First-principles data

In2Al3As5 (space group Cm); mBEEF; effective mass of electrons 0.09 m0
ordered Mg0.25Cd0.75Te0.125S0.125Se0.75 (space group #1); r2SCAN meta-GGA; effective mass of electrons 0.14 m0
Sb2SeS2, sheet; DFT (PBEsol); effective mass of electrons 0.19 m0
YAgS2 (space group C2); DFT-LDA; effective mass of electrons 0.50 m0
LiAl3In2S4Se4 (space group #81); SCAN+rVV10; effective mass of electrons 0.25 m0
ordered Al0.25Ga0.75P0.25As0.5Sb0.25 (space group #1); HSE06 hybrid DFT (remark: doubtful); effective mass of electrons 0.12 m0
GaAl4AsSb4 (space group Imm2); HSEsol; effective mass of electrons 0.12 m0
MgZrO3 (space group Pnma); DFT (PBEsol); effective mass of electrons 1.06 m0
Te2Se (space group #186); r2SCAN+D4; effective mass of electrons 0.12 m0
Bi2YInO6 (space group Pc); DFT (PBEsol) (remark: doubtful); effective mass of electrons 0.68 m0
CsSrBi (space group P4/nmm); WC; effective mass of electrons 0.16 m0
Ga6NP4As (space group #146); r2SCAN meta-GGA; effective mass of electrons 0.11 m0
Zr3Pd4As4 (space group #121); r2SCAN meta-GGA; effective mass of electrons 0.43 m0
Na5AsO4Te (space group #129); TASK; effective mass of electrons 0.44 m0
ordered Mg0.75Hg0.25Te0.25Se0.75 (space group #160); r2SCAN meta-GGA; effective mass of electrons 0.16 m0
Cs2CaCl2I2 (space group #139); r2SCAN+D4; effective mass of electrons 0.83 m0
Ge3Si3N8 (space group Cc); r2SCAN meta-GGA; effective mass of electrons 0.37 m0
Ca2AgAu3Ge2S4Se4 (space group #3); r2SCAN meta-GGA; effective mass of electrons 0.34 m0
SnCl2 (space group #12), sheet, 2-layer stack; r2SCAN meta-GGA; effective mass of electrons 0.86 m0
ordered BiSbS1.5Se1.5 (space group #26), sheet, 2-layer stack; r2SCAN+D3(BJ)+SOC; effective mass of electrons 0.38 m0
Na4NiPtSe4 (space group #8); TASK; effective mass of electrons 0.89 m0
Sc3Ga4AlAs8 (space group Pm); DFT-LDA; effective mass of electrons 0.08 m0
Cs2N3Br (space group P4/mbm); TASK; effective mass of electrons 1.06 m0
Ga4NbVP2O16 (space group I-4); revTPSS (remark: doubtful); effective mass of electrons 5.75 m0
NaAg3Al2B2S8 (space group #5); EV93; effective mass of electrons 0.36 m0
ordered WSe0.5Te1.5 (space group #8); MVS; effective mass of electrons 0.55 m0
CoCl3 (space group #12), sheet, 1 layer thick; HSE06 hybrid DFT (remark: doubtful); effective mass of electrons 3.04 m0
Ba3Sc2Bi4 (space group #12); DFT (PBEsol) (remark: doubtful: the gap is so narrow that the bands may be inverted); effective mass of electrons 1.09 m0
GaB2P2Sb (space group P3m1); HSEsol; effective mass of electrons 0.31 m0
ordered ReS0.5Se0.5Te (space group #2), sheet, 2-layer stack; r2SCAN+D3(BJ) (remark: doubtful); effective mass of electrons 1.53 m0
BiInS3 (space group #62); SG4; effective mass of electrons 0.41 m0
SrBiSe2F (space group P4/nmm); rVV10; effective mass of electrons 0.15 m0